{"compound": "Nb-Ag compound Nb3Ag2", "space_group": "I4/mmm", "system": "(110) slab, 9.5 Å thick layer", "method": "HISS", "calculated band gap Eg [eV]": 0.00}
{"compound": "gadolinium vanadate (GdVO4)", "space_group": "I4_1/amd", "system": "(100) slab, 10.8 Å thick layer", "method": "r²SCAN", "calculated band gap Eg [eV]": 3.11}
{"compound": "Ti8Ta6Al", "space_group": "R-3", "system": "(10-11) surface, 11.8 Å film", "method": "r²SCAN", "calculated band gap Eg [eV]": 0.00}
{"compound": "LaRh2P2 (lanthanum rhodium phosphide)", "space_group": "I4/mmm", "system": "(100) slab, 8.3 Å thick layer", "method": "HSE", "calculated band gap Eg [eV]": 0.00}